Computed values

Formula; Symmetry; System; Functional; Remark; Classical electron-capture energy barrier from the crossing of the configuration-coordinate curves, initial charge +4 [eV]; Marcus activation energy for electron capture by the defect in charge state +4 [eV]; Marcus barrier for hole capture in charge state +3 [eV]
HfO2; Pca21; C on O's site, on the O site with 4 Hf neighbours at a mean 2.18 Å, net spin 0 μB at charge +4 and 1 μB at charge +3, in a metastable form at charge +3; r2SCAN meta-GGA; "it has rearranged away from the named sites; from an extrapolated curve; such barriers missed their lab check, and real ones can be far lower"; 0.01; 0.00; 1.10